Simulation summary

Crystal; Symmetry; Method; Result
Sr2Mg15Zn2; R-3m; r²SCAN; "electrons per atom (filled shells, Zn 3d) 10; band centre from the Fermi level (filled shells, Zn 3d) -7.11 eV"
Ti3Ni4Sb4; I-42m, tetragonal; r²SCAN; "electrons per atom (filled shells, Sb 5p) 3.8; band centre from the valence band top (filled shells, Sb 5p) -3.22 eV"
Sb3As2; R-3m; r²SCAN+rVV10; "electrons per atom (filled shells, Sb 5s) 1.8; band centre from the Fermi level (filled shells, Sb 5s) -9.18 eV; electrons per atom (filled shells, Sb 5p) 3.0; band centre from the Fermi level (filled shells, Sb 5p) -3.53 eV; electrons per atom (filled shells, As 4s) 1.8; band centre from the Fermi level (filled shells, As 4s) -10.87 eV"
KBe2AsH2; Cmcm, orthorhombic; r²SCAN; "electrons per atom (filled shells, H 1s) 1.0; band centre from the valence band top (filled shells, H 1s) -4.99 eV"
Sr2Ir3PdSb4; P-4m2; r²SCAN; "electrons per atom (filled shells, Sb 5p) 3.5; band centre from the Fermi level (filled shells, Sb 5p) -3.93 eV"
C4H3BrClN3; P21/c, monoclinic; r²SCAN+rVV10; "electrons per atom (filled shells, Br 4p) 5.0; band centre from the valence band top (filled shells, Br 4p) -2.61 eV; electrons per atom (filled shells, Cl 3p) 5.1; band centre from the valence band top (filled shells, Cl 3p) -3.46 eV"
PbZr(PO4)2; C2/m, monoclinic; r²SCAN; "electrons per atom (filled shells, P 3p) 1.0; band centre from the valence band top (filled shells, P 3p) -4.93 eV; electrons per atom (filled shells, O 2p) 5.0; band centre from the valence band top (filled shells, O 2p) -2.69 eV"
K2SrCeTe4; P2/m; r²SCAN+rVV10; "electrons per atom (filled shells, K 3p) 6.0; band centre from the valence band top (filled shells, K 3p) -13.42 eV; electrons per atom (filled shells, Ce 5d) 2.1; electrons per atom (filled shells, Ce 4f) 1.1; band centre from the valence band top (filled shells, Ce 4f) -0.60 eV; electrons per atom (filled shells, Te 5s) 1.8"
PdGa2Al8; C2/m, monoclinic; r²SCAN; "electrons per atom (filled shells, Pd 4d) 9.3; band centre from the Fermi level (filled shells, Pd 4d) -4.25 eV; electrons per atom (filled shells, Ga 4s) 1.1; band centre from the Fermi level (filled shells, Ga 4s) -5.72 eV; electrons per atom (filled shells, Ga 4p) 2.1; band centre from the Fermi level (filled shells, Ga 4p) -4.52 eV"
NiAu2Bi4; R-3m, rhombohedral; r²SCAN+rVV10; "electrons per atom (filled shells, Bi 6p) 3.2; band centre from the Fermi level (filled shells, Bi 6p) -3.17 eV"
C11H18N2O2; P-1, triclinic; r²SCAN+rVV10; "electrons per atom (filled shells, C 2p) 2.8; band centre from the valence band top (filled shells, C 2p) -4.29 eV; electrons per atom (filled shells, H 1s) 0.7; band centre from the valence band top (filled shells, H 1s) -4.85 eV; electrons per atom (filled shells, O 2p) 4.7; band centre from the valence band top (filled shells, O 2p) -2.84 eV"
Cr2SnGeO8; C2/m, monoclinic; r²SCAN+U; "electrons per atom (filled shells, Cr 3d) 3.9; band centre from the valence band top (filled shells, Cr 3d) -3.24 eV; electrons per atom (filled shells, Sn 5s) 0.6; band centre from the valence band top (filled shells, Sn 5s) -7.24 eV; electrons per atom (filled shells, Sn 5p) 0.8; band centre from the valence band top (filled shells, Sn 5p) -4.80 eV"
PaNi2H6; P6/mmm; r²SCAN; "electrons per atom (filled shells, H 1s) 1.1; band centre from the Fermi level (filled shells, H 1s) -6.68 eV"
Hf2Ru5B4; Pbam, orthorhombic; r²SCAN; "electrons per atom (filled shells, Hf 5d) 2.8; band centre from the Fermi level (filled shells, Hf 5d) -3.59 eV; electrons per atom (filled shells, Ru 4d) 7.2; band centre from the Fermi level (filled shells, Ru 4d) -3.61 eV; electrons per atom (filled shells, B 2p) 2.4; band centre from the Fermi level (filled shells, B 2p) -4.94 eV"
CdInPSe; R3m; r²SCAN+rVV10; "electrons per atom (filled shells, Cd 4d) 10; band centre from the valence band top (filled shells, Cd 4d) -8.07 eV; electrons per atom (filled shells, In 5s) 1.0; band centre from the valence band top (filled shells, In 5s) -5.91 eV; electrons per atom (filled shells, In 5p) 1.7; electrons per atom (filled shells, P 3p) 4.0"
Ti5W; P-62m, hexagonal; r²SCAN; "electrons per atom (filled shells, Ti 3d) 2.9; band centre from the Fermi level (filled shells, Ti 3d) -1.57 eV; electrons per atom (filled shells, W 5d) 5.2; band centre from the Fermi level (filled shells, W 5d) -2.11 eV"